r2SCAN-D4/SMD//B3LYP-D4 run on wet-etch step in which HF in water breaks the Ga-As bond of the GaAs cluster model Ga(OH)₂(H₂O)-AsH₂, no further explicit solvent waters, etchant at 1 M, metal binds the new group first (remark: this method missed its lab check; includes the metal's uptake of water; the metal may hold too few waters) finished: G(reactant complex) − G(separated reactants) at 25 °C = -20.6 kJ mol⁻¹, free energy of TS1 with respect to the isolated reactants at 25 °C (Ga–F bond forming, Ga–O bond breaking, hydrogen transfer) = 13.3 kJ mol⁻¹, relative Gibbs energy of intermediate 1 (bond intact, new group other than H2O on the metal center, 25 °C, separated reactants = 0) = -45.4 kJ mol⁻¹, TS2 free energy vs. free reactants (2 H transfers, 25 °C) = 28.6 kJ mol⁻¹, free energy of intermediate 2, with the bond unbroken and a new non-aqua ligand on the metal centre, relative to the isolated reactants at 25 °C = -19.1 kJ mol⁻¹, ΔG_PC relative to isolated reactants (T = 25 °C) = -22.3 kJ mol⁻¹
ωB97M-V/C-PCM//B3LYP-D4 run on SiF₃-CH₂OH cluster (modelling a low-k film, as deposited or after a plasma) undergoing Si-C bond cleavage by OH⁻ in water, associative attack at 1 molar etchant, with 3 more water molecules included explicitly (remark: this method missed its lab check) finished: G(reactant complex) − G(separated reactants) at 25 °C = 5.6 kJ mol⁻¹, Gibbs free energy of the first transition state (Si-O bond formation and H transfer) relative to the separated reactants at 25 °C = 12.7 kJ mol⁻¹, ΔG of the adduct intermediate with respect to the separate reactants at 25 °C = -79.9 kJ mol⁻¹, relative free energy of the second TS (reference: separated reactants), Si–O bond forming and Si–C bond breaking with transfer of H, 25 °C = 57.2 kJ mol⁻¹, ΔG_PC relative to isolated reactants (T = 25 °C) = -191.8 kJ mol⁻¹
ωB97M-V/C-PCM//B3LYP-D4 run on acid hydrolysis of the Si–Br bond in Si(SiH₃)₃–Br (a cluster model of halogen-etched silicon) by H₃O⁺ in aqueous solution, associative attack at 1 molar etchant, with 2 more water molecules included explicitly (remark: this method missed its lab check; probably too high, as the hydronium must stay beside the bond) finished: G(reactant complex) − G(separated reactants) at 25 °C = 41.4 kJ mol⁻¹, ΔG of the adduct intermediate with respect to the separate reactants at 25 °C = 62.7 kJ mol⁻¹, ΔG_PC relative to isolated reactants (T = 25 °C) = 76.0 kJ mol⁻¹
r2SCAN-D4/SMD//B3LYP-D4 run on the aqueous cleavage of the Si-O bond of Si(CH2OH)(OH)2-OSiH3 (a cluster model of a low-k film or a silane's monolayer) by HF with H3O⁺, 3 further explicit waters, etchant at 1 mol/L, its parts already together, associative path (remark: this method missed its lab check) finished: G(reactant complex) − G(separated reactants) at 25 °C = 8.8 kJ mol⁻¹, Gibbs free energy of the first transition state (Si-F bond formation and H transfer) relative to the separated reactants at 25 °C = 40.1 kJ mol⁻¹, relative Gibbs energy of intermediate 1 (adduct, 25 °C, separated reactants = 0) = 35.3 kJ mol⁻¹, Gibbs free energy of the second intermediate (adduct) relative to the separated reactants at 25 °C = 24.9 kJ mol⁻¹, ΔG_PC relative to isolated reactants (T = 25 °C) = 5.2 kJ mol⁻¹
r2SCAN-D4/SMD//B3LYP-D4 run on aqueous oxidation of the Ge-Ge bond of Ge(OH)2-Ge on an edge of a ten-atom cage cut from germanium and capped with H, as on a (100) face (a cluster model of germanium) by HO2⁻, microsolvated by 3 additional H2O, c(etchant) = 1 mol/L, oxidation in multiple steps (remark: this method missed its lab check) finished: G(reactant complex) − G(separated reactants) at 25 °C = -4.3 kJ mol⁻¹, Gibbs energy of activation Δ‡G for TS1 measured from the isolated reactants (formation of the Ge-O bond, 25 °C) = 29.7 kJ mol⁻¹, ΔG of the adduct intermediate with respect to the separate reactants at 25 °C = 7.2 kJ mol⁻¹, ΔG‡ of TS2 for Ge–O formation with Ge–Ge cleavage, O–O cleavage and H transfer at 25 °C, measured from the separated reactants = 20.4 kJ mol⁻¹, ΔG_PC relative to isolated reactants (T = 25 °C) = -357.7 kJ mol⁻¹
r2SCAN-D4/SMD//B3LYP-D4 run on F⁻-mediated splitting of Si(GeH₃)(OH)₂-GeH₃ (SiGe model cluster) at its Si–Ge bond under aqueous conditions, associative attack at 1 molar etchant, with 6 more water molecules included explicitly (remark: this method missed its lab check) finished: G(reactant complex) − G(separated reactants) at 25 °C = -3.2 kJ mol⁻¹, Gibbs energy of activation Δ‡G for TS1 measured from the isolated reactants (formation of the Si-F bond, 25 °C) = 26.5 kJ mol⁻¹, relative Gibbs energy of intermediate 1 (adduct, 25 °C, separated reactants = 0) = 11.1 kJ mol⁻¹, Gibbs free energy of TS2 (Si–Ge bond cleavage) relative to the separated reactants at 25 °C = 22.2 kJ mol⁻¹, G(INT2) − G(separated reactants) at 25 °C (bond broken, new group on the center) = -2.4 kJ mol⁻¹, TS3 free energy referenced to the free reactants (H transfer, 25 °C) = -6.7 kJ mol⁻¹
r2SCAN-D4/SMD//B3LYP-D4 run on wet-etch step in which HF in water breaks the Si-O bond of the SiO₂ cluster model Si(OH)₂F-OSiH₃, associative attack at 1 molar etchant, with 2 more water molecules included explicitly (remark: this method missed its lab check) finished: G(reactant complex) − G(separated reactants) at 25 °C = 11.2 kJ mol⁻¹, Gibbs energy change at 25 °C on going from the separated reactants to transition state 1 (Si-F formation accompanied by 2 H transfers) = 36.8 kJ mol⁻¹, relative Gibbs energy of intermediate 1 (adduct, 25 °C, separated reactants = 0) = 19.4 kJ mol⁻¹, Gibbs free energy of the second transition state (H transfer) relative to the separated reactants at 25 °C = 24.9 kJ mol⁻¹, Gibbs free energy of the second intermediate (adduct) relative to the separated reactants at 25 °C = 29.5 kJ mol⁻¹, ΔG(separated reactants → Si-O cleavage TS3) at 25 °C = 34.8 kJ mol⁻¹
PBE0-D3(BJ)/SMD//B3LYP-D4 run on Si-C bond scission of SiF₃-C₆H₅ by water in aqueous solution (cluster model of an as-made or plasma-exposed low-k film), associative mechanism, in pure water, 3 extra water molecules treated explicitly (remark: this method missed its lab check) finished: G(reactant complex) − G(separated reactants) at 25 °C = 23.0 kJ mol⁻¹, Gibbs energy of activation Δ‡G for TS1 measured from the isolated reactants (formation of the Si-O bond, 25 °C) = 30.8 kJ mol⁻¹, ΔG of the adduct intermediate with respect to the separate reactants at 25 °C = 19.0 kJ mol⁻¹, free energy of the second transition state (Si–C bond breaking, 3 hydrogen transfers) with respect to the isolated reactants at 25 °C = 116.1 kJ mol⁻¹, ΔG_PC relative to isolated reactants (T = 25 °C) = -69.8 kJ mol⁻¹
ωB97M-V/SMD//B3LYP-D4 run on scission of the Si-N bond of SiF₃-NHSiH₃ (a Si3N4 model cluster) by OH⁻ in aqueous solution, 1 further explicit water, etchant at 1 mol/L, associative path (remark: this method missed its lab check; with so few waters the separated reactants lie too high, so the etchant seems too reactive) finished: G(reactant complex) − G(separated reactants) at 25 °C = -25.6 kJ mol⁻¹, Gibbs energy change at 25 °C on going from the separated reactants to transition state 1 (Si-O formation accompanied by 2 H transfers) = 16.7 kJ mol⁻¹, ΔG of the adduct intermediate with respect to the separate reactants at 25 °C = -105.6 kJ mol⁻¹, Gibbs energy change from the separated reactants to transition state 2 (Si–N bond scission accompanied by 2 hydrogen transfers) at 25 °C = -30.7 kJ mol⁻¹, ΔG_PC relative to isolated reactants (T = 25 °C) = -120.8 kJ mol⁻¹
ωB97M-V/SMD//B3LYP-D4 run on aqueous cleavage of the Si-N bond of Si(OSi(OH)3)(OH)2-NHSiH3 (a cluster model of nitride with silica on it) by H3PO4 with H3O⁺, reactants plus 3 explicit H2O, preformed etchant complex conc. 1 M, associative mechanism (remark: this method missed its lab check) finished: G(reactant complex) − G(separated reactants) at 25 °C = 20.6 kJ mol⁻¹, Gibbs energy of activation Δ‡G for TS1 measured from the isolated reactants (formation of the Si-O bond, 25 °C) = 26.0 kJ mol⁻¹, ΔG of the adduct intermediate with respect to the separate reactants at 25 °C = 0.1 kJ mol⁻¹, Gibbs free energy of TS2 (Si–N bond cleavage) relative to the separated reactants at 25 °C = 14.0 kJ mol⁻¹, ΔG_PC relative to isolated reactants (T = 25 °C) = -45.5 kJ mol⁻¹
LC-ωPBE-D3(BJ)/SMD//B3LYP-D4 run on scission of the Si-N bond of Si(NHSiH₃)₂(NH₂)-NHSiH₃ (a Si3N4 model cluster) by H₂PO₄⁻ in aqueous solution, associative attack at 1 molar etchant, with 3 more water molecules included explicitly (remark: this method missed its lab check) finished: G(reactant complex) − G(separated reactants) at 25 °C = 12.5 kJ mol⁻¹, Gibbs energy of activation Δ‡G for TS1 measured from the isolated reactants (formation of the Si-O bond, 25 °C) = 33.3 kJ mol⁻¹, relative Gibbs energy of intermediate 1 (adduct, 25 °C, separated reactants = 0) = -10.4 kJ mol⁻¹, Gibbs free energy of the second transition state (H transfer) relative to the separated reactants at 25 °C = -2.9 kJ mol⁻¹, Gibbs free energy of the second intermediate (adduct) relative to the separated reactants at 25 °C = -0.3 kJ mol⁻¹, ΔG(separated reactants → Si-N cleavage TS3) at 25 °C = 11.7 kJ mol⁻¹
r2SCAN-D4/SMD//B3LYP-D4 run on aqueous oxidation of the Ge-Si bond of Ge(OH)2-Si on an edge of a ten-atom cage cut from silicon and capped with H, as on a (100) face, with Si elsewhere (a cluster model of SiGe) by peracetic acid, microsolvated by 3 additional H2O, c(etchant) = 1 mol/L, oxidation in multiple steps (remark: this method missed its lab check) finished: G(reactant complex) − G(separated reactants) at 25 °C = 8.8 kJ mol⁻¹, Gibbs energy of activation Δ‡G for TS1 measured from the isolated reactants (formation of the Si-O bond, 25 °C) = 86.1 kJ mol⁻¹, intermediate Gibbs free energy w.r.t. reactants at infinite separation (unbroken bond, 25 °C) = 62.5 kJ mol⁻¹, Gibbs energy of the second transition state relative to the separated reactants (Ge-O forms, Ge-Si breaks and O-O breaks, 25 °C) = 58.0 kJ/mol, ΔG_PC relative to isolated reactants (T = 25 °C) = -416.1 kJ mol⁻¹
PBE0-D3(BJ)/SMD//B3LYP-D4 run on HF attack on the Hf-O bond of the cluster Hf(OH)₃-OY(OH)₂(H₂O) representing doped or mixed HfO₂, aqueous phase, 3 added explicit waters, c(etchant) = 1 mol/L, via initial addition of the new group to the metal (remark: this method missed its lab check; includes the metal's uptake of water; the metal may hold too few waters; forms with a further bridge, which can be much lower, were left out) finished: G(reactant complex) − G(separated reactants) at 25 °C = -101.9 kJ mol⁻¹, free-energy change from the separated reactants to the second transition state (Hf–O bond scission accompanied by hydrogen transfer) at 25 °C = -79.2 kJ mol⁻¹, ΔG_PC relative to isolated reactants (T = 25 °C) = -111.1 kJ mol⁻¹
LC-ωPBE-D3(BJ)/SMD//B3LYP-D4 run on wet-etch step in which aqueous HF₂⁻ breaks the Sn-O bond of the SnO₂ cluster model Sn(OH)₃-OSn(OH)₃, 3 added explicit waters, c(etchant) = 1 mol/L, via initial addition of the new group to the metal (remark: this method missed its lab check; includes the metal's uptake of water; the metal may hold too few waters; forms with a further bridge, which can be much lower, were left out) finished: G(reactant complex) − G(separated reactants) at 25 °C = -83.4 kJ mol⁻¹, Gibbs free energy of the first transition state (Sn-F bond formation and H transfer) relative to the separated reactants at 25 °C = -64.7 kJ mol⁻¹, relative Gibbs energy of intermediate 1 (bond intact, new group other than H2O on the metal center, 25 °C, separated reactants = 0) = -111.0 kJ mol⁻¹, Gibbs free energy of TS2 (Sn–F bond formation) relative to the separated reactants at 25 °C = -77.3 kJ mol⁻¹, free energy of intermediate 2, with the bond unbroken and a new non-aqua ligand on the metal centre, relative to the isolated reactants at 25 °C = -147.9 kJ mol⁻¹, ΔG(separated reactants → Sn-O cleavage TS3) at 25 °C = -91.4 kJ mol⁻¹
PBE0-D3(BJ)/SMD//B3LYP-D4 run on In–P bond oxidation in In(OH)₂(H₂O)-PH₂ (InP cluster model) by aqueous H₂O₂, 1 mol L⁻¹ etchant, stepwise oxidation mechanism, no extra explicit waters (remark: this method missed its lab check; includes the metal's uptake of water; the metal may hold too few waters) finished: G(reactant complex) − G(separated reactants) at 25 °C = 0.5 kJ mol⁻¹, ΔG_TS1 relative to infinitely separated reactants (transfer of 2 H), 25 °C = 96.3 kJ mol⁻¹, Gibbs energy of the first intermediate relative to the separated reactants, with the bond whole and no new group other than water on the metal, 25 °C = 44.1 kJ mol⁻¹, ΔG‡ of TS2 (In–O bond making with H transfer, 25 °C) measured from the separated reactants = 78.0 kJ mol⁻¹, free energy of intermediate 2, with the bond unbroken and a new non-aqua ligand on the metal centre, relative to the isolated reactants at 25 °C = 46.5 kJ mol⁻¹, ΔG_TS3 (relative to separated reactants, P-O formation, In-P cleavage, O-O cleavage, H transfer, T = 25 °C) = 113.1 kJ mol⁻¹
r2SCAN-D4/SMD//B3LYP-D4 run on the aqueous oxidation of the Ge-Ge bond of GeH(GeH3)(OH)-GeH3 (a cluster model of germanium) by H2O2 with F⁻, 3 further explicit waters, etchant at 1 mol/L, its parts already together, one-step oxidation (remark: this method missed its lab check) finished: G(reactant complex) − G(separated reactants) at 25 °C = 16.3 kJ mol⁻¹, activation Gibbs energy ΔG‡ with respect to separated reactants, 2 Ge–O bonds forming as Ge–Ge and O–O bonds break, with 3 H transfers, 25 °C = 94.2 kJ mol⁻¹, ΔG_PC relative to isolated reactants (T = 25 °C) = -348.3 kJ mol⁻¹
ωB97M-V/SMD//B3LYP-D4 run on the aqueous cleavage of the Si-O bond of Si(CH3)2(OH)-OSi(OH)3 (a cluster model of a low-k organosilicate) by HF with H3O⁺, 3 further explicit waters, etchant at 1 mol/L, its parts already together, direct path with no adduct (remark: this method missed its lab check) finished: G(reactant complex) − G(separated reactants) at 25 °C = 13.2 kJ mol⁻¹, ΔG_PC relative to isolated reactants (T = 25 °C) = 2.6 kJ mol⁻¹
LC-ωPBE-D3(BJ)/SMD//B3LYP-D4 run on NH₂O⁻-induced rupture of the Si–H bond of SiF₃-H in aqueous media, associative attack at 1 molar etchant, with 3 more water molecules included explicitly (remark: this method missed its lab check) finished: G(reactant complex) − G(separated reactants) at 25 °C = 38.3 kJ mol⁻¹, relative Gibbs energy of intermediate 1 (adduct, 25 °C, separated reactants = 0) = -71.5 kJ mol⁻¹, Gibbs free energy of TS2 (Si–O bond formation) relative to the separated reactants at 25 °C = -50.8 kJ mol⁻¹, Gibbs free energy of the second intermediate (adduct) relative to the separated reactants at 25 °C = -51.5 kJ mol⁻¹, TS3 free energy referenced to the free reactants (H transfer, 25 °C) = -54.4 kJ mol⁻¹, G_rel of the 3rd intermediate (adduct, T = 25 °C, zero at isolated reactants) = -71.2 kJ mol⁻¹
PBE0-D3(BJ)/SMD//B3LYP-D4 run on cleavage of the Ge-H bond of GeH₂(SiH₃)-H (a cluster model of SiGe) by HF₂⁻ with NH₄⁺ in aqueous solution, 3 extra explicit H2O, [preassociated etchant] = 1 M, direct route, no adduct (remark: this method missed its lab check) finished: G(reactant complex) − G(separated reactants) at 25 °C = 27.3 kJ mol⁻¹, Gibbs free energy of activation for Ge–F bond formation, Ge–H bond cleavage and H transfer at 25 °C relative to the separated reactants = 127.4 kJ mol⁻¹, ΔG_PC relative to isolated reactants (T = 25 °C) = 31.6 kJ mol⁻¹
ωB97M-V/SMD//B3LYP-D4 run on aqueous cleavage of the Ti-N bond of Ti(OOH)(OH)2-NHTi(OH)3 (a cluster model of titanium nitride in peroxide) by H2O2 (keeping its O-O bond), 3 added explicit waters, c(etchant) = 1 mol/L, via initial addition of the new group to the metal (remark: this method missed its lab check; includes the metal's uptake of water; the metal may hold too few waters; forms with a further bridge, which can be much lower, were left out) finished: G(reactant complex) − G(separated reactants) at 25 °C = -1.2 kJ mol⁻¹, Gibbs energy of activation Δ‡G for TS1 measured from the isolated reactants (formation of the Ti-O bond, 25 °C) = 16.1 kJ mol⁻¹, relative Gibbs energy of intermediate 1 (bond intact, new group other than H2O on the metal center, 25 °C, separated reactants = 0) = 5.9 kJ mol⁻¹, free energy of intermediate 2, with the bond unbroken and a new non-aqua ligand on the metal centre, relative to the isolated reactants at 25 °C = -30.5 kJ mol⁻¹, TS3 free energy referenced to the free reactants (H transfer, 25 °C) = -27.0 kJ mol⁻¹, Gibbs free energy of the third intermediate (bond intact, new non-water ligand on the metal) relative to the separated reactants at 25 °C = -59.2 kJ mol⁻¹
ωB97M-V/SMD//B3LYP-D4 run on the aqueous cleavage of the Si-O bond of Si(OH)3-OAl(OH)2(H2O) (a cluster model of a silicate of Al) by water (helped by H3PO4), 3 further explicit waters, etchant at 1 mol/L, associative path (remark: this method missed its lab check; includes the metal's uptake of water; the metal may hold too few waters; forms with a further bridge, which can be much lower, were left out) finished: G(reactant complex) − G(separated reactants) at 25 °C = -29.3 kJ mol⁻¹, Gibbs free energy of the first transition state (Si-O bond formation and H transfer) relative to the separated reactants at 25 °C = 36.5 kJ mol⁻¹, relative Gibbs energy of intermediate 1 (adduct, 25 °C, separated reactants = 0) = 30.5 kJ mol⁻¹, Gibbs free energy of the second transition state (H transfer) relative to the separated reactants at 25 °C = 54.7 kJ mol⁻¹, Gibbs free energy of the second intermediate (adduct) relative to the separated reactants at 25 °C = 19.7 kJ mol⁻¹, ΔG(separated reactants → Si-O cleavage TS3) at 25 °C = 28.2 kJ mol⁻¹
r2SCAN-D4/SMD//B3LYP-D4 run on the aqueous cleavage of the Ga-O bond of Ga(OH)F(H2O)-OGa(OH)2(H2O) (a cluster model of Ga2O3) by HF, 3 further explicit waters, etchant at 1 mol/L, a path on which the metal first binds the new group (remark: this method missed its lab check; includes the metal's uptake of water; the metal may hold too few waters; forms with a further bridge, which can be much lower, were left out) finished: G(reactant complex) − G(separated reactants) at 25 °C = -40.7 kJ mol⁻¹, Gibbs free energy of the first transition state (Ga-F bond formation and H transfer) relative to the separated reactants at 25 °C = -6.5 kJ mol⁻¹, ΔG_PC relative to isolated reactants (T = 25 °C) = -38.8 kJ mol⁻¹
DLPNO-CCSD(T)/CBS//B3LYP-D4 plus ωB97M-V/SMD solvation run on attack of HF in water that splits the Al–N bond of [Al(OH)₃–NH₂]⁻ (an anionic cluster modeling AlN in an alkaline environment), 3 added explicit waters, c(etchant) = 1 mol/L, via initial addition of the new group to the metal (remark: this method missed its lab check; includes the metal's uptake of water; the metal may hold too few waters) finished: G(reactant complex) − G(separated reactants) at 25 °C = -70.2 kJ mol⁻¹
PBE0-D3(BJ)/SMD//B3LYP-D4 run on NH₃-assisted hydrolysis of the Si–N bond in the silicon nitride cluster model Si(NH₂)F₂-NHSiH₃ in aqueous solution, associative attack at 1 molar etchant, with 3 more water molecules included explicitly (remark: this method missed its lab check) finished: G(reactant complex) − G(separated reactants) at 25 °C = 24.5 kJ mol⁻¹, Gibbs free energy of the first transition state (Si-O bond formation and H transfer) relative to the separated reactants at 25 °C = 42.7 kJ mol⁻¹, relative Gibbs energy of intermediate 1 (adduct, 25 °C, separated reactants = 0) = -8.2 kJ mol⁻¹, Gibbs free energy of the second transition state (H transfer) relative to the separated reactants at 25 °C = -9.4 kJ mol⁻¹, Gibbs free energy of the second intermediate (adduct) relative to the separated reactants at 25 °C = -27.6 kJ mol⁻¹, TS3 free energy referenced to the free reactants (Si-O bond making, 25 °C) = 17.8 kJ mol⁻¹
ωB97M-V/C-PCM//B3LYP-D4 run on wet-etch step in which HF in water breaks the In-As bond of the InAs cluster model In(OH)₂(H₂O)-AsH₂, 6 added explicit waters, c(etchant) = 1 mol/L, via initial addition of the new group to the metal (remark: this method missed its lab check; includes the metal's uptake of water; the metal may hold too few waters) finished: G(reactant complex) − G(separated reactants) at 25 °C = -46.7 kJ mol⁻¹, free energy of TS1 (H transfer) relative to isolated reactants at 25 °C = 57.5 kJ mol⁻¹, Gibbs energy of the first intermediate relative to the separated reactants, with the bond whole and no new group other than water on the metal, 25 °C = 21.2 kJ mol⁻¹, Gibbs free energy of TS2 (In–F bond formation) relative to the separated reactants at 25 °C = 41.6 kJ mol⁻¹, free energy of intermediate 2, with the bond unbroken and a new non-aqua ligand on the metal centre, relative to the isolated reactants at 25 °C = -4.3 kJ mol⁻¹, ΔG(separated reactants → In-As cleavage TS3) at 25 °C = 6.4 kJ mol⁻¹
ωB97M-V/C-PCM//B3LYP-D4 run on hydrolysis of the Mo–O bond in the MoO₃ cluster model MoO₂(OH)-OMoO₂OH by H2O in aqueous solution, hydrolysis in pure water, 6 additional explicit water molecules (remark: this method missed its lab check; includes the metal's uptake of water; the metal may hold too few waters; forms with a further bridge, which can be much lower, were left out) finished: G(reactant complex) − G(separated reactants) at 25 °C = -37.4 kJ mol⁻¹, transition-state Gibbs energy with respect to the separated reactants (Mo–O scission, 25 °C) = -5.7 kJ mol⁻¹, ΔG_PC relative to isolated reactants (T = 25 °C) = -14.2 kJ mol⁻¹
ωB97M-V/SMD//B3LYP-D4 run on H₃PO₄-mediated Si–N bond cleavage in the SiF₃-NHSiF₃ cluster model of SiN_x in water, associative attack at 1 molar etchant, with 3 more water molecules included explicitly (remark: this method missed its lab check) finished: G(reactant complex) − G(separated reactants) at 25 °C = 21.8 kJ mol⁻¹, Gibbs energy change at 25 °C on going from the separated reactants to transition state 1 (Si-O formation accompanied by 2 H transfers) = 27.8 kJ mol⁻¹, relative Gibbs energy of intermediate 1 (adduct, 25 °C, separated reactants = 0) = -19.1 kJ mol⁻¹, Gibbs free energy of TS2 (Si–O bond formation) relative to the separated reactants at 25 °C = 15.2 kJ mol⁻¹, Gibbs free energy of the second intermediate (adduct) relative to the separated reactants at 25 °C = 5.9 kJ mol⁻¹, TS3 free energy referenced to the free reactants (H transfer, 25 °C) = 24.4 kJ mol⁻¹
PBE0-D3(BJ)/SMD//B3LYP-D4 run on the aqueous cleavage of the Si-Si bond of Si(SiH3)(OH)2-SiH3 (a cluster model of silicon) by OH⁻, 4 further explicit waters, etchant at 1 mol/L, associative path (remark: this method missed its lab check) finished: G(reactant complex) − G(separated reactants) at 25 °C = -24.2 kJ mol⁻¹, Gibbs energy of activation Δ‡G for TS1 measured from the isolated reactants (formation of the Si-O bond, 25 °C) = 37.9 kJ mol⁻¹, relative Gibbs energy of intermediate 1 (adduct, 25 °C, separated reactants = 0) = 16.5 kJ mol⁻¹, G(INT2) − G(separated reactants) at 25 °C (bond broken, new group on the center) = -11.6 kJ mol⁻¹, TS3 free energy referenced to the free reactants (H transfer, 25 °C) = -10.3 kJ mol⁻¹, ΔG_PC relative to isolated reactants (T = 25 °C) = -106.4 kJ mol⁻¹
PBE0-D3(BJ)/SMD//B3LYP-D4 run on aqueous oxidation of the Si-H bond of SiH3-H by peracetic acid with HF, microsolvated by 3 additional waters, 1 M etchant with its components preassociated, oxidation in a single step (remark: this method missed its lab check) finished: G(reactant complex) − G(separated reactants) at 25 °C = 20.9 kJ mol⁻¹, G(TS) − G(separated reactants) at 25 °C for the step that forms Si–O and H–O, breaks Si–H and O–O and transfers 4 H = 116.0 kJ mol⁻¹, ΔG_PC relative to isolated reactants (T = 25 °C) = -402.2 kJ mol⁻¹
ωB97M-V/C-PCM//B3LYP-D4 run on the aqueous cleavage of the Si-O bond of Si(OSiH3)2Cl-OSiH3 (a cluster model of SiO2) by water (helped by H3PO4), 3 further explicit waters, etchant at 1 mol/L, associative path (remark: this method missed its lab check) finished: G(reactant complex) − G(separated reactants) at 25 °C = 36.0 kJ mol⁻¹, Gibbs free energy of the second intermediate (adduct) relative to the separated reactants at 25 °C = 44.5 kJ mol⁻¹, ΔG(separated reactants → Si-O cleavage TS3) at 25 °C = 57.1 kJ mol⁻¹
PBE0-D3(BJ)/SMD//B3LYP-D4 run on aqueous cleavage of the Si-Si bond of Si(OH)3-SiH2PH2 (a cluster model of phosphorus-doped silicon) by F⁻, associative attack at 1 molar etchant, with 3 more water molecules included explicitly (remark: this method missed its lab check) finished: G(reactant complex) − G(separated reactants) at 25 °C = 8.4 kJ mol⁻¹, Gibbs energy of activation Δ‡G for TS1 measured from the isolated reactants (formation of the Si-F bond, 25 °C) = 44.0 kJ mol⁻¹, ΔG of the adduct intermediate with respect to the separate reactants at 25 °C = 34.5 kJ mol⁻¹, free energy of the second transition state (Si–Si bond breaking with hydrogen transfer) with respect to the isolated reactants at 25 °C = 49.0 kJ mol⁻¹, ΔG_PC relative to isolated reactants (T = 25 °C) = -65.6 kJ mol⁻¹
LC-ωPBE-D3(BJ)/SMD//B3LYP-D4 run on In–O bond cleavage in the indium silicate cluster model In(OH)₂(H₂O)–OSi(OH)₃ by aqueous H₂O₂ with the reagent's O–O bond left intact, 3 added explicit waters, c(etchant) = 1 mol/L, via initial addition of the new group to the metal (remark: this method missed its lab check; includes the metal's uptake of water; the metal may hold too few waters; forms with a further bridge, which can be much lower, were left out) finished: G(reactant complex) − G(separated reactants) at 25 °C = -28.1 kJ mol⁻¹, Gibbs energy of activation Δ‡G for TS1 measured from the isolated reactants (formation of the In-O bond, 25 °C) = -4.8 kJ mol⁻¹, relative Gibbs energy of intermediate 1 (bond intact, new group other than H2O on the metal center, 25 °C, separated reactants = 0) = -7.7 kJ mol⁻¹, TS2 free energy vs. free reactants (2 H transfers, 25 °C) = -6.0 kJ mol⁻¹, free energy of intermediate 2, with the bond unbroken and a new non-aqua ligand on the metal centre, relative to the isolated reactants at 25 °C = -17.5 kJ mol⁻¹, G_rel of the 3rd TS (2 H transfers, T = 25 °C, separated reactants as reference) = 3.9 kJ mol⁻¹